[a mean-field microkinetic model on optB88-vdW//rev-vdW-DF2 (worse than guessing on published processes)] thermal ALD of rhodium films on Rh(111) from Rh(CH2CHCH2)(CO)2, with HCHO as the second reactant, doses: 10 Pa for 2 s then 100 Pa for 10 s, with 5 s purges (remark: this model missed its lab check; the model has no sink for the precursor's carbon, so any that stays limits growth; unlimited, CVD-like growth from an endless supply of gas, with solid C favoured): net Rh growth per cycle (300 °C) = 72 atoms/nm², net Rh growth per cycle (400 °C) = 3100 atoms/nm²
[a mean-field microkinetic model on r²SCAN+rVV10//rev-vdW-DF2 (worse than guessing on published processes)] thermal ALD of RhSi on Si-terminated MnP-type RhSi(011) (axes b < a < c) from RhCl3, then SiH2I2, doses: 10 Pa for 2 s then 100 Pa for 10 s, with 5 s purges (remark: this model missed its lab check; growth from the precursor alone may be false; saturation is unsure, as dense layers rebuild the surface; no growth of RhSi; that may be false, as this functional puts deposition too far uphill): net Rh growth per cycle (100 °C) = 0.00 atoms/nm², net Si growth per cycle (100 °C) = 0.00 atoms/nm²